First-principles data

DFT (r2SCAN) gives Cl at the Σ9 (221)[1-10] symmetric tilt grain boundary in bcc Mo (most stable interstitial site, one solute atom per 0.89 nm²) (remark: this method missed its lab check) an E_seg relative to a substitutional site in bulk Mo (negative if bound) of -2.31 eV.
DFT (r2SCAN) gives W segregant at the Ti-terminated Mo(110)/TiN(111) coincidence interface (one impurity atom per 0.98 nm², near-coincidence match of 14:13 surface cells, in-plane rotation 0.8°, misfit accommodated by straining TiN 0.2% and -2.7%) (remark: not checked against measurements; an idealized interface, with no sites tried inside the TiN) a solute segregation energy to the lowest-energy site from a substitutional site in bulk Mo (negative if bound) of 0.00 eV.
RPBE gives Cu at the Mo/TaN coincidence phase boundary, (110) plane of Mo against the Ta-terminated (0001) plane of WC-type TaN (one impurity atom per 1.05 nm², near-coincidence match of 15:14 surface cells, in-plane rotation 0.4°, misfit accommodated by straining TaN 1.4% and -0.7%) (remark: not checked against measurements; an idealized interface, with no sites tried inside the TaN) a solute segregation energy to the lowest-energy site from a substitutional site in bulk Mo (negative if bound) of -0.33 eV.